Task: estimate the r2SCAN+SOC result for WMo2Te6 [P3m1, No. 156] (remark: The undoped crystal's own electrons and holes change the coefficient by 10 μV/K or more up to 10¹⁸ per cm³ at 600 K and up to 10¹⁹ at 900 K, and the second set's often at heavier doping and lower temperature too. Those values hang on the gap, and on giving electrons and holes the same relaxation time. r2SCAN usually makes a gap too narrow. HSE06 gives these bands a gap of 0.87 eV).
Answer: intrinsic σ/τ along the a axis at 300 K 7.9e-06 ×10¹⁸ per Ω m s, undoped electrical conductivity over relaxation time along the c axis at 300 K 1.5e-06 ×10¹⁸ per Ω m s, undoped electrical conductivity over relaxation time along the c axis at 600 K 0.0016 ×10¹⁸ per Ω m s and undoped electrical conductivity over relaxation time along the c axis at 900 K 0.021 ×10¹⁸ per Ω m s

Q: What does r2SCAN+SOC give for W2MoS6 [P3m1] (remark: The undoped crystal's own electrons and holes change the coefficient by 10 μV/K or more up to 10¹⁸ per cm³ at 900 K, and the second set's often at heavier doping and lower temperature too. Those values hang on the gap, and on giving electrons and holes the same relaxation time. r2SCAN usually makes a gap too narrow. HSE06 gives these bands a gap of 1.35 eV)?
A: The undoped electrical conductivity over relaxation time along the c axis at 600 K is 6.4e-05 ×10¹⁸ per Ω m s and the undoped electrical conductivity over relaxation time along the c axis at 900 K is 0.0028 ×10¹⁸ per Ω m s.

Q: What does HSE06+SOC give for BaAsS2 [P21/c]?
A: The electrical conductivity per relaxation time σ/τ of the undoped material at 900 K is 5.7e-05 ×10¹⁸ per Ω m s.

Task: estimate the r2SCAN+SOC result for Ba2InGaS5 [Cmc21, No. 36].
Answer: electrical conductivity per relaxation time σ/τ of the undoped material at 900 K 3.2e-05 ×10¹⁸ per Ω m s

Task: estimate the HSE06+SOC result for AgPSe3 [C2/m].
Answer: electrical conductivity per relaxation time σ/τ of the undoped material at 900 K 0.0014 ×10¹⁸ per Ω m s

Q: What does HSE06+SOC give for zinc telluride (ZnTe) [P6422, No. 181]?
A: The electrical conductivity per relaxation time σ/τ of the undoped material at 600 K is 2e-05 ×10¹⁸ per Ω m s.

Task: estimate the HSE06+SOC result for SrPd3O4 [Pm-3n, No. 223].
Answer: electrical conductivity per relaxation time σ/τ of the undoped material at 300 K 0.014 ×10¹⁸ per Ω m s, electrical conductivity per relaxation time σ/τ of the undoped material at 600 K 0.43 ×10¹⁸ per Ω m s and electrical conductivity per relaxation time σ/τ of the undoped material at 900 K 1.8 ×10¹⁸ per Ω m s